Crystal; Space group; System; Theory; Remark; Result; measured
Al4AsN3; P-43m; -; r2SCAN0; doubtful: the k-mesh, or the interpolation on it, may be too coarse; calculated minimum direct energy gap 0.597 eV; -
INaO₃; P2₁3; -; PBEsol; -; "ρ 4.219 g/cm³; mean NN distance 1.949 Å; lattice parameter a 6.779 Å; average distance from the I site to its 3 nearest neighbors 1.833 Å"; INaO3 (orthorhombic, Pnma): density = 4.4 g/cm³
Mo₅N₈Ti₃; Pmm2; +3% uniaxial strain along [001]; r2SCAN; -; "DOS within ~0.4 eV of EF 0.323 states/eV per atom; elastic strain energy 12.93 meV/atom; uniaxial normal stress (compression negative) 13.91 GPa"; -
MnTe; Fm3̄m; -; PBEsol; not the ground state; net magnetization 2.11 μ_B/atom; -